Formula, Space group, Case, Method, Remark, Result
a-Si3N4 surface at coverages of 4.3 nm⁻² for F and 4.3 nm⁻² for NH, -, "reaction aniline → NHPh* + H* (by N-H scission, opening one of the surface's Si-N bonds), cell footprint 1.16 nm²", optB88-vdW//r²SCAN+rVV10, r2SCAN+rVV10 missed its lab check on barriers; its edge-sharing tetrahedra may be unusually reactive; one patch of a glass that a learned potential made; the slab has a lower form, activation barrier (from the adsorbed state) 1.12 eV; transition-state energy (relative to the separated reactants) 0.13 eV
oxo-transfer reaction MoCl4 + N2O → MoOCl4 + N2 in the gas phase, -, -, r²SCAN-D4//ωB97X-D3(BJ), the same calculation in ωB97M-V missed its lab check on activation energies, "activation enthalpy at 298 K (from separated reactants, triplet path) 104.3 kJ/mol"
"F in place of O in the a-SiO2 stack between TiN(001) electrodes, with an added 1.7 O/nm²", -, "site in the amorphous SiO2 film with 2 Si bonds, 9.0 Å from the electrode's outermost plane at interface 1, 8.6×10¹³ cm⁻²", HSE, one site in one model; the defect moves or rebonds away from this site, "charge state at the electrode's Fermi level 0.00 e; number of Bader electrons that the electrode gains from the defect 0.00; length of the F atom's shortest bond, to Si 1.57 Å; Bader charge of the F atom -0.88 e"
In2O3 in the amorphous phase, -, "In atom (bonded to 5 O; 3.93 Å from the defect) at interstitial H (charge +1; as a hydroxyl; nearest metals In at 2.4 Å, In at 2.4 Å, In at 2.8 Å, In at 2.9 Å and In at 3.3 Å)", HSE06 on r²SCAN geometries, "such values missed their lab check, which had only other elements; a learned potential made the glass", quadrupole coupling C_Q of ¹¹⁵In 221 MHz
rutile TiO2 with 2 In for Ti and 1 W for Ti in 8 formula units, -, "lowest arrangement found, stress-free, space group Imm2", HSE06 on r²SCAN+rVV10 geometries, not checked against measurements, computed band gap 3.8 eV
"AsH3 adsorbate on the (010) face of fluorinated β-Ga2O3, 2.9 terminal F/nm² and 8.7 bridging F/nm²", -, "adsorbed as the whole molecule, 0.73 per square nanometre", ωB97M-V//r²SCAN+rVV10, "not checked against measurements; the surface is metastable, as it has a lower form; a bond of the surface opens", adsorption energy (negative if bound) -1.16 eV
α-quartz SiO2, "P3_221, #154", "oxygen divacancy (VO–VO), q = +1, S = 1/2, approximately C1 symmetry", DD-PBE0 on HSE06 geometries, this charge is never the stable one, net spin on all the O atoms 0.21 electrons; net spin on all the Si atoms 0.79 electrons
3R-MoS2, -, Mg dopant on a Mo site (MgMo), r²SCAN+rVV10 with HSE06 band edges, a lower state may be missing, transition level above valence band (0/-1) 0.30 eV; transition level below conduction band (0/-1) 1.13 eV; transition level above valence band (-1/-2) 0.87 eV; transition level below conduction band (-1/-2) 0.56 eV
GeSi3, P-4m2, "Er on Ge's site, an ordered alloy", r²SCAN with HSE06 band edges, this method missed its lab check on levels, zero phonon line (electron capture at charge 0) 0.73 eV; relaxation energy (electron capture at charge 0) 0.11 eV; mean phonon energy (electron capture at charge 0) 24 meV; lower bound on the Huang Rhys factor (electron capture at charge 0) 4.6; classical barrier to nonradiative capture (electron capture at charge 0) 0.87 eV; emission width at 300 K (electron capture at charge 0) 0.18 eV
dissociative electron capture by gaseous VOCl2 to give VOCl + Cl⁻, -, -, r²SCAN-D4//ωB97X-D3(BJ), not checked against measurements, thermochemical threshold energy at 0 K 0.96 eV
amorphous Ga-Zn-O with Ga:Zn = 5:1, -, "Ga atom (bonded to 4 O; 3.06 Å from the defect) at interstitial H (charge +1; as a hydroxyl; nearest metals Ga at 2.4 Å, Zn at 2.4 Å, Ga at 2.6 Å, Ga at 3.1 Å and Ga at 3.2 Å)", HSE06 on r²SCAN geometries, such values missed their lab check; a learned potential made the glass, quadrupole coupling C_Q of ⁷¹Ga 22.7 MHz
amorphous In-Ga-Zn oxide (In:Ga:Zn = 5:1:6), -, "O atom (neighbours In at 2.09 Å (which has 5 O), In at 2.18 Å (6 O), In at 2.21 Å (5 O), Zn at 2.25 Å (4 O)), defect-free, quenched sample 3, rearranged to a lower form, 1 eV broadening, energy scale calibrated to ZnO's measured peak", r²SCAN with a full core hole, such values missed their lab check; a learned potential made the glass, onset of the O K-edge absorption (where the cross-section reaches 0.25 Mb) 531.39 eV; centroid of the O K-edge absorption (over 528 to 548 eV) 538.08 eV; peak energy of the O K-edge absorption (1st of 2 peaks) 533.1 eV; peak energy of the O K-edge absorption (2nd of 2 peaks) 536.7 eV